Calculated properties

harmonic transition-state theory on optB88-vdW//rev-vdW-DF2 gives the reaction Mo(CH2CHCH2)Cp(CO)2* + O* → Mo(CH2CHCH2)(CO)2* + cyclo[CH(O)CHCHCHCH]* on Mo(321) (remark: the same calculation in rev-vdW-DF2 missed its lab check on barriers; an adsorbate's ring lies on the surface, and has nearly left its metal; the barrier may be far too high, as the path may not begin at the reactant's lowest pose; only an estimate, as no saddle converged) a log10 of the forward rate constant in s⁻¹ at 200 °C, per site at unit coverages of -12.8, a log10 of the forward rate constant in s⁻¹ at 300 °C, per site at unit coverages of -8.4 and a log10 of the forward rate constant in s⁻¹ at 400 °C, per site at unit coverages of -5.2. harmonic transition-state theory on RPBE//rev-vdW-DF2 predicts that the reaction SiH3N(CH3)2* → SiH2N(CH3)2* + H* on Si-terminated CoSi2(111) precovered with 1.8 PF3 per nm² (1.12 nm² cell) (remark: may be too fast, as any rise to the separated fragments isn't counted; the reactant is unbound in this method, so this means little) has a log10 of the forward rate coefficient in s⁻¹ at 200 °C of 7.8, a log10 of the forward rate coefficient in s⁻¹ at 300 °C of 8.6 and a log10 of the forward rate coefficient in s⁻¹ at 400 °C of 9.2. harmonic transition-state theory on RPBE//rev-vdW-DF2 gives the reaction IrF2* + H* → IrF* + HF* on Si-terminated IrSi(011) (axes b < a < c) precovered with 10.2 F per nm² (slab cell with a surface area of 1.57 nm²) (remark: the surface itself rearranges; the layer rearranges into a lower form than its reference; an adsorbed state may be short-lived; the layer has a lower arrangement that the search missed; the search may have missed a lower arrangement of the layer; may include a further rebuilding of the surface) a log10 of the forward rate constant in s⁻¹ at 200 °C, per site at unit coverages of 5.8, a log10 of the forward rate constant in s⁻¹ at 300 °C, per site at unit coverages of 7.1 and a log10 of the forward rate constant in s⁻¹ at 400 °C, per site at unit coverages of 8.0. harmonic transition-state theory on r²SCAN+rVV10//rev-vdW-DF2 gives the reaction Mo((CH3)3CN)2(N(CH3)2)2* → Mo(CH3C(CH2)(CH3)N)((CH3)3CN)(N(CH3)2)2* + H* on Si-terminated tetragonal MoSi2(112) precovered with 4.8 Cl per nm² (1.65 nm² cell) (remark: the same calculation in rev-vdW-DF2 missed its lab check on clean surfaces' barriers; the surface itself rearranges; the layer rearranges into a higher form than its reference, and a lower one may exist; may be too fast, as any rise to the separated fragments isn't counted) a log10 of the forward rate coefficient in s⁻¹ at 200 °C of -10.9, a log10 of the forward rate coefficient in s⁻¹ at 300 °C of -6.7, a log10 of the forward rate coefficient in s⁻¹ at 400 °C of -3.8 and a common logarithm of the reaction probability per surface collision from the gas phase at 300 °C, layer blocking not included of -12.3.